| formula | symmetry | system | theory | result | observed |
|---|---|---|---|---|---|
| monocalcium aluminate (CaAl2O4) | #11 | - | r²SCAN | E_form -3.3 eV per atom | CaAl2O4 (P21/c): formation enthalpy -2327 kJ/mol (298 K) |
| B6CdO18Sr6Zr | #148 | - | r²SCAN | mass density 4.45 g cm⁻³; signed distance to the hull of all other phases (positive above) 0 meV per atom; cohesive energy (E_coh) 6.30 eV per atom | - |
| Ge3Sc10Te3 | #189 | - | r²SCAN | cell volume per atom 21 Å³/atom | - |
| F6Ga2Mn | #15 | - | r2SCAN+U | E_form -2.7 eV per atom | - |
| breithauptite (NiSb) | P63/mmc | (10-10) surface, no spin | r²SCAN | vacuum work function 4.7 eV | - |
| BaGe3Mg4 | #123 | - | r²SCAN | mass density 4.01 g cm⁻³; signed distance to the hull of all other phases (positive above) -7 meV per atom; cohesive energy (E_coh) 3.05 eV per atom; DOS(EF) 0.07 per eV per atom | - |
| Ni5InAl2 | I4/mmm | (001) surface, no spin | r²SCAN | surface energy per unit area 1.7 J m-2 | - |
| wurtz-stannite Ag2CdGeS4 | - | - | r²SCAN | E_form -0.4 eV per atom | - |
| BeCu2GeTe4 | #82 | - | derived from HSE06, and from the study of doping limits (r2SCAN+rVV10, against HSE06's band edges) | energy difference between the n-type and p-type doping limits 0.67 eV | - |
| OZn2Zr4 (31-1) | #12 | - | RPBE | carbon adsorption energy calculated with the RPBE functional 0.59 eV | - |
| kesterite Na2S4SnZn | - | - | r²SCAN | mass density 3.03 g cm⁻³; signed distance to the hull of all other phases (positive above) 28 meV per atom; cohesive energy (E_coh) 3.33 eV per atom | - |
| Bi2CuNi (10-10) | #164 | without spin polarization | r²SCAN | surface energy per unit area 0.7 J m-2 | - |